Calculated properties

optB88-vdW//rev-vdW-DF2 run on the reaction Al(C2H5)2* → Al(C2H5)* + C2H5* on Al/Co-terminated CoAl(110) (remark: the same calculation in rev-vdW-DF2 missed its lab check) finished: intrinsic activation energy of the surface step, from the adsorbed reactant = 0.02 eV
HSE06 hybrid DFT run on amorphous In-Ga-O with In:Ga = 2:1, O vacancy (charge +1; the missing O was bonded to 2 In and 2 Ga; nearest metals In at 1.8 Å, Ga at 2.0 Å, In at 2.3 Å, Ga at 2.8 Å and Ga at 3.4 Å) (remark: not checked against measurements; a learned potential made the glass; it may ionize in a larger cell) finished: E(q) − [E(q+1) + E(q−1)]/2 (positive means charge state q is never stable) = 0.98 eV
DD-RSH-CAM run on 4H-SiC (P63mc), Re on Si's site, on the 2b site with 4 C neighbours at a mean 1.89 Å finished: shortest Re–C separation, defect charge +2 = 1.92 Å, Re displacement from the ideal lattice site, charge state +2 = 0.01 Å, shortest Re–C separation, defect charge 0 = 1.97 Å, Re displacement from the ideal lattice site, charge state 0 = 0.05 Å, shortest Re–C separation, defect charge -1 = 2.01 Å, Re displacement from the ideal lattice site, charge state -1 = 0.07 Å
r2SCAN+rVV10 with HSE06 band edges run on cubic TeZn, Cr_Zn (remark: a further charge may be stable; this method missed its lab check) finished: maximum stable charge state = 1 e, lower end of the stable charge-state range = -1 e